r2SCAN meta-GGA predicts that CrBaSe3 in P21 has a density of 5.04 g/cm³, an energy above competing phases of 25 meV/atom and a cohesive energy of 3.99 eV/atom.
r2SCAN meta-GGA gives MnSr2SbO6 in I4/mmm a density of 5.97 g/cm³, an energy above competing phases of 12 meV/atom and a cohesive energy of 5.11 eV/atom.
r²SCAN+rVV10 gives PtRaI6 in R-3 a density of 5.97 g/cm³, an energy above competing phases of 100 meV/atom and a cohesive energy of 2.84 eV/atom.
r²SCAN+rVV10 gives ThCsICl3F in Pnma a density of 3.97 g/cm³, an energy above competing phases of 54 meV/atom and a cohesive energy of 4.57 eV/atom.
r²SCAN+U predicts that CrLi2Cl4 in C2/c has a density of 2.40 g/cm³ and an energy above competing phases of -1 meV/atom.
r2SCAN meta-GGA predicts that Fe2Mn2GeN5 in C2 has a density of 5.39 g/cm³, an energy above competing phases of 36 meV/atom, a cohesive energy of 4.66 eV/atom and a states at Fermi level of 0.28 per eV per atom.
DFT (PBE) gives CrY2H6 in Fm-3m a density of 4.58 g/cm³ and a cohesive energy of 3.40 eV/atom.
r2SCAN meta-GGA predicts that Ir5NiNb2 in P4/mmm has a density of 17.35 g/cm³, a cohesive energy of 7.24 eV/atom and a states at Fermi level of 0.41 per eV per atom.
r2SCAN meta-GGA predicts that Ga2Pt4Na in P42/mnm (spin-paired calculation) has a density of 13.15 g/cm³, a cohesive energy of 4.79 eV/atom and a states at Fermi level of 0.28 per eV per atom.
r²SCAN+rVV10 gives CoSn-type TlPt a density of 15.42 g/cm³, a cohesive energy of 4.39 eV/atom and a states at Fermi level of 0.26 per eV per atom.
r2SCAN meta-GGA predicts that MgCr2O4 in Fd-3m has a density of 4.42 g/cm³, an energy above competing phases of -48 meV/atom and a cohesive energy of 5.50 eV/atom. As measured, it has a density of 4.43 g/cm³ (spinel, calculated X-ray density).
r²SCAN+D4 predicts that antimony(III) telluride in Pmmn has a density of 6.77 g/cm³ and a states at Fermi level of 0.502 per eV per atom. In the lab, Sb2Te3 (R-3m) shows a density of 6.5 g/cm³ (300 K).
r2SCAN meta-GGA gives RhMnY in Imma a density of 7.54 g/cm³, an energy above competing phases of 5 meV/atom, a cohesive energy of 4.84 eV/atom and a states at Fermi level of 0.63 per eV per atom.
r²SCAN+U gives Rb2Fe(SO4)F2 in P-1 a density of 3.28 g/cm³ and an energy above competing phases of 52 meV/atom.
r2SCAN meta-GGA predicts that CoNiAl in P-3m1 has a density of 6.93 g/cm³, an energy above competing phases of 63 meV/atom, a cohesive energy of 4.71 eV/atom and a states at Fermi level of 0.48 per eV per atom.
r2SCAN meta-GGA gives OsFeHf2 in Fm-3m a density of 15.26 g/cm³, an energy above competing phases of 24 meV/atom, a cohesive energy of 6.84 eV/atom and a states at Fermi level of 0.30 per eV per atom.
r²SCAN+rVV10 predicts that sodium metavanadate in C2/c has a density of 3.53 g/cm³ and a cohesive energy of 5.31 eV/atom. Measurements on NaVO3 (β, metamunirite, Pnma) find a density of 2.92 g/cm³ (calculated from unit cell, X-ray).
r2SCAN meta-GGA predicts that cesium cyanide in R3m has a density of 3.46 g/cm³ and a cohesive energy of 4.74 eV/atom. Experimentally, CsCN (Pm-3m) has a density of 3.34 g/cm³.
r2SCAN meta-GGA predicts that ZnRb2SiTe4 in I-42m has a density of 4.68 g/cm³, an energy above competing phases of 7 meV/atom and a cohesive energy of 2.84 eV/atom.
r2SCAN meta-GGA gives delafossite AgLuO2 in R-3m a density of 8.38 g/cm³, an energy above competing phases of -4 meV/atom and a cohesive energy of 5.69 eV/atom.
DFT (PBE) gives Be2NiSc in Cmcm a density of 3.99 g/cm³, a cohesive energy of 4.35 eV/atom and a states at Fermi level of 0.54 per eV per atom.
DFT (PBE) predicts that CrSiB in Cmcm has a density of 5.25 g/cm³, an energy above competing phases of 112 meV/atom, a cohesive energy of 5.26 eV/atom and a states at Fermi level of 0.49 per eV per atom.
r²SCAN+rVV10 predicts that PdBr2 in C2/m has a density of 5.52 g/cm³, an energy above competing phases of 37 meV/atom and a cohesive energy of 2.83 eV/atom. In the lab, PdBr2 (P21/c) shows a cohesive energy of 2.47 eV per atom (heats of formation). In the lab, PdBr2 (monoclinic P2_1/c, P21/c) shows a density of 5.38 g/cm³.
DFT-LDA predicts that Zr3Mg7As4Se6 in R-3m has a density of 5.17 g/cm³ and a states at Fermi level of 0.30 per eV per atom.